DFT results

Q: What does DFT-HSE06 give for a neutral vacancy on the As sublattice in Rb<sub>2</sub>GeAs<sub>2</sub> in Ibam (30-site supercell, all Δμ = 0 relative to the elemental phases) (remark: doubtful: it includes the strain energy of another functional's geometry)?
A: The formation enthalpy is 1.83 eV.

Q: What does DFT-HSE06 give for a neutral vacancy on the Ga sublattice in La<sub>2</sub>PtGa in P2<sub>1</sub>/m (32-site supercell, all Δμ = 0 relative to the elemental phases) (remark: doubtful: it includes the strain energy of another functional's geometry)?
A: The formation enthalpy is 1.21 eV.

Q: What does DFT-HSE06 give for a neutral vacancy on the Zr sublattice in HfZr<sub>2</sub>Pt<sub>4</sub>Sb<sub>4</sub> in I-42m (33-site supercell, all Δμ = 0 relative to the elemental phases) (remark: doubtful: it includes the strain energy of another functional's geometry)?
A: The formation enthalpy is 5.01 eV.

Q: What does PET-OMat-S (machine-learned potential) give for a neutral vacancy on the Cu sublattice (site 5 of 5) in CoAgCu<sub>5</sub> in I4mm (35-site supercell, all Δμ = 0 relative to the elemental phases)?
A: The formation enthalpy is 1.09 eV.

Q: What does DFT-HSE06 give for a neutral As-on-S antisite defect (next to 1 S) in a sheet of AsS<sub>2</sub> (in the sulfur-rich limit, using a cell of 30 atoms) (remark: doubtful: it includes the strain energy of another functional's geometry)?
A: The formation enthalpy is 1.34 eV.

Task: estimate the DFT-PBEsol result for a neutral Pb-on-Ca antisite in Sr2CaPbS4 in P2/m (32-atom cell, from the pure elements).
Answer: formation enthalpy 3.31 eV

Task: estimate the DFT-r2SCAN result for a neutral vacancy on the Sb sublattice in In<sub>5</sub>P<sub>3</sub>Sb<sub>2</sub> in C2 (30-site supercell, all Δμ = 0 relative to the elemental phases).
Answer: formation enthalpy 2.74 eV

Q: What does WC give for a neutral Ta-on-Nb antisite defect (site 3 of 3) in TaNb<sub>3</sub>O<sub>10</sub> in P1 (28-site supercell, all Δμ = 0 relative to the elemental phases) (remark: doubtful: it includes the strain energy of another functional's geometry)?
A: The formation enthalpy is -0.72 eV.